monoclinic hafnium oxide, interstitial lithium neighboring a strontium dopant on a hafnium site, charge -1, atom: Sr with 7 O at 2.28 to 2.51 Å, part of the defect / HSE06 ΔSCF on r2SCAN geometries (remark: such values missed their lab check, which had only other elements) / Sr 3d BE shift referenced to the strontium-on-hafnium defect with charge -2: 0.31 eV
monoclinic zirconia (P21/c), strontium dopant on a zirconium site neighboring a carbon dopant on an oxygen site, charge +2, on the O site with 3 Zr at 2.05 to 2.16 Å, atom: Sr with 6 O at 2.34 to 2.48 Å and 1 C at 2.95 Å, part of the defect / r2SCAN ΔSCF (remark: such values missed their lab check, which had only other elements) / Sr 3d BE shift referenced to the strontium-on-zirconium defect with charge -2: 1.95 eV / initial-state contribution to the Sr 3d core-level shift relative to substitutional Sr on the Zr site in charge state -2: 1.92 eV / final-state component of the Sr 3d CLS (vs. Sr_Zr with q = -2): 0.03 eV